Computed values

With LAK on r2SCAN geometries, we obtain for an O atom (neighbours Ga at 1.90 Å (which has 5 O), Ga at 2.00 Å (5 O), In at 2.16 Å (4 O); 3.54 Å from the defect) at an O vacancy with one H 3.7 Å away (charge 0; as H on metal; the missing O was bonded to 2 In and 1 Ga; the metals nearest to the vacant site are In at 2.0 Å, Zn at 2.2 Å, Zn at 2.6 Å, Zn at 2.7 Å and Ga at 2.9 Å) in a-InGaZnO4 obtained at a quenching rate of 270 K ps⁻¹ (remark: not checked against measurements; a learned potential made the glass; it may ionize in a larger cell) a ¹⁷O a_iso of -68.4 MHz, a ¹⁷O hyperfine principal value (smallest in magnitude) of -57.9 MHz, an intermediate-magnitude principal component of the oxygen-17 hyperfine interaction of -58.0 MHz and a ¹⁷O hyperfine coupling A_zz (largest-magnitude principal value) of -89.3 MHz.